formula & symmetry & case & theory & remark & electron affinity [eV] \\
\hline
Na2PS3 & C2/m & (110) surface, 11.1 Å film & LDA & - & 2.08 \\
BiCsF$_6$ & - & slab cut parallel to the (11$\bar{2}$0) plane, about 8 Å thick, with Br for the outermost F & PBEsol & - & 5.74 \\
pretulite (ScPO$_4$) & - & (110) surface plane, 9.4 Å film & PW91 & - & 3.82 \\
rhombohedral ZrNCl & R$\bar{3}$m & 2D sheet, 1 layer & HSE06 & - & 4.42 \\
AlBN$_2$ & - & slab cut parallel to the (11$\bar{2}$0) plane, about 7 Å thick (on the ordered crystal's own axes) & r²SCAN & - & 2.23 \\
cubic LiNaSiH$_6$ & F$\bar{4}$3m & (110) surface plane, 10.0 Å film & rSCAN & - & 2.79 \\
rhombohedral BiSbSeTe$_2$ & R3m & 2D sheet, 3 layers & LDA & doubtful & 4.44 \\
tetragonal BaTe$_3$ & P$\bar{4}$2$_1$m & (100) surface plane, 15.8 Å film & PBE+D3 & - & 4.02 \\